First-principles data

formula	space group	case	lab value	theory	remark	heat of formation [eV per atom]
ordered Si0.5Sn0.5	P6_3/mmc	-	-	PBE	-	0.40
InAuPdZr	P4mm	-	-	PBE	-	-0.51
CsCl-type titanium aluminide	-	-	TiAl (L10 (γ), P4/mmm): formation enthalpy = -75.3 kJ/mol (298 K)	PBE	-	-0.27
MgZn2O3	Cmc21	Cmc21 order with 44% unlike pairs	-	PBE+D3(BJ)	doubtful: it includes the strain energy of another functional's geometry	-1.81
ordered Ga0.5Al0.5N	Cm	Cm order with 50% unlike pairs	-	PBE+D3	doubtful: it includes the strain energy of another functional's geometry	-1.02
GaInNAs	P3m1	-	-	PBEsol	-	0.17
YScN2	C2/m	-	-	PBEsol	doubtful: it includes the strain energy of another functional's geometry	-1.91
Ga5Sb4As	R3m	-	-	LDA	-	-0.14
ScTiO3	R3c	-	-	MACE-MPA-0 (machine-learned potential)	-	-3.31
NiIr2PtSi4	Pm	-	-	PBE	-	-0.66
TiBi2HgO6	P4mm	-	-	MACE-MPA-0 (machine-learned potential)	doubtful: it includes the strain energy of another functional's geometry	-1.68
Hf2Al3C2N3	Imm2	-	-	MACE-MPA-0 (machine-learned potential)	-	-0.90
ordered GaSb0.25As0.75	P-43m	-	-	PBEsol	-	-0.24
AsMnSe3	C2/m	-	-	LDA	doubtful: it includes the strain energy of another functional's geometry	-0.15
Ag2ClF	P4/mmm	-	-	r²SCAN	-	-0.86
CsNaO8I2	R-3m	-	-	PBE	doubtful: it includes the strain energy of another functional's geometry	-0.65